DFT results

elemental silicon, interstitial Ni atom adjacent to a substitutional S dopant (Ni_{i}–S_{Si}), net magnetization 0 μB (q = +2), 1 μB (q = +1) by DD-r2SCAN → (+2/+1) charge transition level above the VBM 0.41 eV, (+2/+1) charge transition level below the CBM 0.74 eV
the reaction RhCl* → Rh* + Cl* on Rh(211) precovered with 7.5 O per nm², 1.07 nm² cell by harmonic transition-state theory on RPBE//rev-vdW-DF2 (remark: the layer rearranges into a higher form than its reference, and a lower one may exist; the barrier may be far too high, as the path may not begin at the reactant's lowest pose; the surface itself rearranges) → log10 k_fwd (s⁻¹) at 200 °C 5.6, log10 k_fwd (s⁻¹) at 300 °C 6.9, log10 k_fwd (s⁻¹) at 400 °C 7.8
amorphous InGaZnO4, O atom (bonded to 3 In; 2.67 Å from the defect) at an O vacancy holding one H (charge +1; as H on metal; the missing O was bonded to 1 In, 1 Ga and 2 Zn; nearest metals Ga at 2.0 Å, Zn at 2.2 Å, Zn at 2.4 Å, In at 3.0 Å and Ga at 3.1 Å) by DFT (r2SCAN) (remark: not checked against measurements; a learned potential made the glass; without the cell's charged background, about 0.2 eV higher per unit of positive charge; with the core hole its sign may differ) → O 1s binding energy shift without final-state effects, relative to the O average in the defect-free film -0.26 eV, O 1s binding energy shift in the initial-state approximation, relative to the same atom without the defect 0.03 eV
surface reaction cyclo[CH2CH2CH2CHCH](ads) → cyclo[CH2CH2CHCHCH](ads) + H(ads) on Ir(211) by rev-vdW-DF2 (remark: not checked against measurements) → energy change of the surface reaction, each species adsorbed on its own -0.68 eV